First-principles data

P at the Σ5(001) twist GB in fcc Ir, 1.35 at/nm² of solute by DFT-r2SCAN (remark: this method missed its lab check) => segregation energy from its most stable site in bulk Ir (negative if bound) (most stable site) -1.62 eV